* orthorhombic FrZnCmS3 in Cmcm: r2SCAN+rVV10 formation energy per atom -1.68 eV per atom